Calculated properties

| Crystal | Space group | Case | Theory | Remark | Mean electron mass [m_e] | experiment |
|---|---|---|---|---|---|---|
| TiHfMg2N4 | P-1 | ordered P-1 structure | DFT-PBEsol | doubtful: the cells may differ in a second way, such as a distortion that only some of them made, so their differences needn't come from the stated change | 0.40 | - |
| half-Heusler PtTiGe | - | under +1.2% shear between [001] and [110] | DFT-HSE06 | doubtful: the result may have an error that comes from the set-up or the analysis | 0.82 | - |
| rhombohedral perovskite lanthanum aluminium oxide | - | under +3.6% shear between [1-100] and [11-20] | DFT-r2SCAN | - | 0.65 | - |
| InGa3Al4N8 | P3m1 | +2.25% uniaxial strain along [0001], other dimensions held | DFT-PBEsol | - | 0.26 | - |
| AuLiH2 | R-3m | - | rVV10 | - | 0.09 | - |
| HfPbSiO5 | C2/c | lattice parameters set to CaHfSiO5 values | DFT-r2SCAN | - | 1.15 | - |
| rhombohedral BiAlO3 | R3c | - | vdW-DF-C09 | - | 0.41 | - |
| pyrite platinum dinitride | - | +0.8% isotropic strain within the (001) plane | WC | doubtful | 0.69 | - |
| cadmium(II) selenide | R-3m | lattice parameters set to CdTe values | rev-vdW-DF2 | - | 0.08 | unstrained CdSe (wurtzite, P63mc): electron mass = 0.13 m_e (300 K) |
| AlB3N4 | Imm2 | - | DFT-r2SCAN | - | 0.70 | - |
| Zn2HgS2Te | I-4m2 | at 1.5 GPa | DFT-HSE06 | - | 0.13 | - |
| Zn3Mg3Se5Te | P3m1 | - | DFT-HSE06 | - | 0.17 | - |
| BiCaAsO6 | P312 | - | DFT-PBEsol | - | 0.41 | - |
| Al5NPAs3 | R3m | - | DFT-r2SCAN | - | 0.16 | - |
| spinel cadmium aluminum oxide | Fd-3m | at 4 gigapascals | DFT-HSE06 | - | 0.34 | - |
| C4H9NO2Se | P-1 | -1% uniaxial strain parallel to [010] | HSE06+D3(BJ) | doubtful | 1.97 | - |
| orthorhombic potassium metaniobate | - | under +4.5% shear between [001] and [100] | mBJ | doubtful: the cells may differ in a second way, such as a distortion that only some of them made, so their differences needn't come from the stated change | 0.73 | - |
| 2H-aluminum monophosphide | - | -0.75% isotropic strain within the (0001) plane | GLLB-SC | - | 0.33 | - |
| TaYCdSrO6 | F-43m | lattice parameters set to SrMgYTaO6 values | SCAN+rVV10 | - | 0.69 | - |
| C4H4TlI3N2 | P-1 | -1.5% uniaxial strain along [010] | HSE06+D3(BJ) | doubtful | 1.63 | - |
| In2SeS | R3m | - | rev-vdW-DF2 | - | 0.08 | - |
| InCdLiSe3 | Cm | +1% isotropic strain within the (010) plane | PBEsol+D3(BJ) | - | 0.14 | - |
| SbSeI | P63mc | - | r²SCAN+D4 | - | 6.66 | - |
| C4H7BrINSe2 | Cc | lattice parameters set to C4H7BrINS2 values | DFT-HSE06 | - | 3.24 | - |